Calculated properties

- orthorhombic SrGaP in Pnma: HSE06 hybrid DFT calculated band gap 0.00 eV
- C8H4B2S6 in P21/c: r2SCAN+rVV10 mean Bader charge (C) -0.20 e, mean Bader charge (H) 0.13 e, mean Bader charge (B) 1.16 e, mean Bader charge (S) -0.21 e
- tetragonal BiF4 in I4/mmm: r2SCAN+rVV10 mean electron mass 2.40 m_e
- monoclinic C32H20Cl4Cu2N2O8 in C2/m: HSE06 hybrid DFT calculated least direct gap 3.90 eV
- orthorhombic Sr2AuUS5 in Cmc21: r2SCAN meta-GGA net moment 0.15 μB/atom
- rhombohedral AgNbBr6 in R-3: HSE06 hybrid DFT calculated least direct gap 1.88 eV, calculated band gap with spin-orbit coupling 1.82 eV
- Ca2Cu3Ge2 in C2/m: r2SCAN meta-GGA bulk modulus 71 GPa
- monoclinic C11H18N4S3 in P21: r2SCAN + SOC valence spin splitting 0.00 meV, conduction spin splitting 0.00 meV